Nb3SeBr6Cl [P3m1, No. 156] by HSE06 -> computed minimum direct band gap 1.56 eV, computed electronic band gap E_g with SOC included 1.56 eV
NaTlAg2Cl6 [R3] by r²SCAN+rVV10 -> computed minimum direct band gap 1.10 eV, computed electronic band gap E_g with SOC included 1.06 eV